{"compound": "ScHfZrN3", "space_group": "P3m1", "system": "spin-orbit: if heavy", "method": "the Boltzmann equation for a metal (r²SCAN, scaled by Ziman's formula, with PBEsol's spin-orbit correction)", "Ziman resistivity ρe-ph at T = 77 K [μΩ-cm]": 1.57}